Computed values

Within GGA-PBEsol, Cs2PbF2I4 (I4/mmm) (remark: doubtful: the gap is so narrow that the bands may be inverted) is found to have a hole eff. mass (directional harmonic avg.) of 0.724 m0.
C18H12N2O2 (#2) was studied in r2SCAN+D3(BJ), where its hole eff. mass (directional harmonic avg.) equals 3.050 m0.
Within PET-OMat-S (machine-learned potential), Ti3Nb4N7 (#166) (at 6 GPa) is found to have an average volume per atom of 10.2 Å³ per atom.
In2Ga2SbTe3 (#44) was studied in LDA (remark: doubtful: it includes the strain energy of another functional's geometry), where its E_f equals -0.20 eV/atom.
Ba4PbSeI2 (#10) (-1.5% biaxial strain in the (001) plane) was studied in WC, where its theoretical band-gap energy equals 0.00 eV.
ordered In0.5Al0.5Sb (#160) (+1% biaxial strain in the (0001) plane) was studied in r²SCAN, where its cell length a equals 4.546 Å, its length of lattice vector c equals 21.95 Å, its theoretical density equals 4.885 g/cc, its ⟨d_NN⟩ equals 2.724 Å, its minimum distance from Al to its nearest neighbors equals 2.671 Å and its longest Al bond length in the first coordination shell equals 2.745 Å.
Within MVS, Sn3Zn3SeTe5 (#10) is found to have a mean density of states in a window of roughly ±0.4 eV centred on E_F of 0.214 states/eV per atom.
YAgCd (C2/m) was studied in GGA-PBEsol, where its theoretical density equals 7.822 g/cc, its ⟨d_NN⟩ equals 2.916 Å, its cell length a equals 10.60 Å, its lattice parameter b equals 4.801 Å, its length of lattice vector c equals 6.551 Å and its interaxial angle β in the conventional cell equals 128.0 °.
Within PBEsol+DMFT, Fe2CoPt3Ni2 (#160) is found to have a theoretical band-gap energy of 0.00 eV.
MnGaNO (#29) was studied in r²SCAN (remark: not the ground state), where its hole eff. mass (directional harmonic avg.) equals 0.600 m0, its maximum site-projected spin moment equals 4.451 μ_B and its median photon energy of the optical transitions equals 7.188 eV.
γ-Si3N4 (#227) (-1.5% biaxial strain in the (111) plane) was studied in GGA-PBEsol, where its median photon energy of the optical transitions equals 10.22 eV, its energy relative to the unstrained structure equals 10.03 meV per atom and its mean in-plane stress σ_∥ (positive = tensile) equals -13.08 GPa.
C10H10AgN2S8 (#2) was studied in r2SCAN+D3(BJ), where its E_f equals -0.01 eV/atom.